1. monoclinic AlGa3Te3Se in Cm, #8, (001)-plane biaxial strain: +1%, cell clamped out of plane: PBE0 computed bandgap 1.98 eV
2. rhombohedral Ti3S2SeTe3 in R3, #146: HSEsol computed bandgap 0.00 eV
3. rhombohedral Pb3In4O9 in R32, #155: DFT-HSE06 computed bandgap 2.95 eV
4. SrCu2GeSb2 in P-3m1: DFT-PBEsol computed bandgap 0.00 eV